Calculated properties

compound, system, theory, remark, "stable defect charge at EF − EV = 0, with EV that of a-InGa3Zn2O8 [e]", "equilibrium defect charge in the n-type limit, EF = EC of amorphous InGa3Zn2O8 [e]"
Zn on Hf's site near the interface of amorphous HfO2 on amorphous InGa3Zn2O8, "1.7 Å into the amorphous HfO2 from interface 1, at a site bonded to 6 O", HISS, one site in one model; shallow levels aren't counted, 0.00, -2